Computed values

At the PET-MAD level, the RhSe2 (1 0 1) surface (Pnma) shows a machine learning force field (MLFF) energy of nondissociative CH4 adsorption at MLFF-relaxed geometries of -0.20 eV.
At the PET-MAD level, the YPdAu (1 3 0) surface (Cmcm) shows a machine learning force field (MLFF) energy of nondissociative CH4 adsorption at MLFF-relaxed geometries of -0.36 eV.
According to PET-MAD, the (11-20) surface of Co4Ga3Ge (R-3m) has a machine learning force field (MLFF) energy of nondissociative CH4 adsorption at MLFF-relaxed geometries of -0.13 eV.
At the PET-MAD level, the CsCl-type CoAl (1 1 0) surface shows a machine learning force field (MLFF) energy of nondissociative CH4 adsorption at MLFF-relaxed geometries of -0.05 eV.